When the gas-phase reaction PtCl2(CO)2 + HBr → PtBrCl(CO)2 + HCl is calculated with ωB97M-V//ωB97X-D3(BJ) (remark: this method missed its lab check on activation energies), the activation enthalpy ΔH‡ at 298 K for the singlet pathway from isolated reactants is 60.3 kJ/mol. When a single antimony atom on the ruthenium (0001) surface covered by a full monolayer of hydrogen at fcc hollow sites is calculated with r2SCAN+rVV10 (remark: not checked against measurements), the ΔE_ads from the free atom (negative = exothermic) is -3.372 eV. We ran LAK on r2SCAN geometries on a Zn atom (bonded to 4 O; 3.58 Å from the defect) at an O vacancy holding one H (charge -1; as H on metal; the missing O was bonded to 3 Ga; nearest metals Ga at 1.6 Å, Ga at 1.7 Å, Ga at 2.2 Å, Ga at 3.2 Å and Ga at 3.3 Å) in amorphous ternary oxide containing gallium and zinc in a mole ratio of 5 to 1 (remark: such values missed their lab check; a learned potential made the glass; metals trap two of the electrons) and found that its ⁶⁷Zn quadrupole coupling constant (C_Q) is -26.2 MHz. We ran HISS on interstitial Au in zinc-blende GaAs (F-43m) (net spin 1 μB at charge 0 and 0 μB at charge -1, in a metastable form at charge -1) (remark: one charge is never the lowest (negative U); such values missed their lab check) and found that its Franck–Condon shift d_FC in charge state 0, from the geometry of charge state -1 is 0.36 eV, its dimensionless Huang–Rhys coupling constant S for the defect relaxing in charge state 0 from its charge -1 geometry is 40, its energy of the effective phonon mode at charge 0, 1D configuration coordinate for the 0/-1 transition is 9 meV, its Franck–Condon shift d_FC in charge state -1, from the geometry of charge state 0 is 0.42 eV, its dimensionless Huang–Rhys coupling constant S for the defect relaxing in charge state -1 from its charge 0 geometry is 42 and its energy of the effective phonon mode at charge -1, 1D configuration coordinate for the 0/-1 transition is 10 meV. When the recoil ejection of HfBr2 from the surface of monoclinic HfO2(-111), initially bare, with O replaced by 2 Br at 0.8 per nm² (E_kick = 18.18 eV away from the surface along its normal, on HfBr2 as a whole incl. bridging ligands, single run, 5 Hf-O and 3 Br-Hf anchoring bonds, Hf 1.98 Å below the topmost atom, 1.31 nm² cell, 0 K, fragment tracked as kicked atoms with attached ligands, dissociated ones removed) is calculated with r2SCAN molecular dynamics, the rise of the departing fragment at 16.56 fs is 0.52 Å, the rise of the departing fragment at 34.43 fs is 1.03 Å, the rise of the departing fragment at 55.43 fs is 1.56 Å, the rise of the departing fragment at 76.43 fs is 2.03 Å, the rise of the departing fragment at 103.42 fs is 2.55 Å and the rise of the departing fragment at 133.42 fs is 3.03 Å. When interstitial O near the interface of SiO2 on 4H-SiC(11-20) (0.8 Å into the amorphous SiO2 from interface 1, bonded to 2 Si at charge 0, bonded to 2 Si at charge -2) is calculated with TASK (remark: one site in one model; shallow levels aren't counted; includes a wider rearrangement of the stack; its rebonding leaves an atom further out short of a bond; the defect moves or rebonds away from this site; its depth differs with its charge), the equilibrium charge state for E_F = E_VBM of 4H-SiC is 0.00 e and the lowest-formation-energy charge state at the 4H-SiC conduction band minimum is -2 e. We ran r2SCAN+rVV10 on hydroxylated monoclinic ZrO2(001), with 7.5 bridging OH per nm², after replacing 1.9 OH per nm² by F (1.07 nm² cell) (remark: from a provisional projection) and found that its baseline mean ICOHP per surviving Zr–O back bond, prior to modification, surface Zr that goes on to bond 1 added F is -4.35 eV and its ICOHP_avg,after of retained Zr–O back bonds for surface Zr coordinated by 1 added F is -4.41 eV. When a Ga dangling bond (backed by two As and one O) with added SH near the interface of Al2O3 on cation-terminated In0.5Ga0.5As(001) (0.3 Å from interface 2 on the In0.5Ga0.5As side, bottom cation-terminated In0.5Ga0.5As(001) surface in contact with Al2O3) is calculated with HISS (remark: one site in one model; one charge is only metastable; a lower structure may be missing; the passivant also bonds to other atoms; the same calculation in HSE06 missed its lab check), the energy of the 0/-1 transition level relative to the valence-band edge of In0.5Ga0.5As is 1.40 eV and the energy of the -1/-2 transition level relative to the valence-band edge of In0.5Ga0.5As is 1.63 eV.